Computed values

| Crystal | Symmetry | System | Method | Remark | Residual resistivity of one spin channel alone (spin parallel to the starting moments) [μΩ cm] | Residual resistivity of one spin channel alone (spin antiparallel to the starting moments) [μΩ cm] |
|---|---|---|---|---|---|---|
| Co | P6_3/mmc, no. 194 | randomly placed interstitial C atoms, 3.1 per 100 host sites, ferromagnetic initial configuration, static lattice, directionally averaged | PBEsol + Kubo-Greenwood | not checked against measurements; functionals differ widely on it | 26 | 41 |
| amorphous CoAl | - | melt-quenched, begun with parallel moments, atoms at rest | PBEsol + Kubo-Greenwood | this method missed its lab check on glasses; a learned potential made the glass | 300 | 390 |